First-principles data

With r²SCAN+rVV10//rev-vdW-DF2, we obtain for the loss of one O atom from adsorbed CCCHCO to the Ir(100) surface, leaving CCHCC* and O* (remark: the same calculation in rev-vdW-DF2 missed its lab check) an Ea from the adsorbed reactant of 1.17 eV.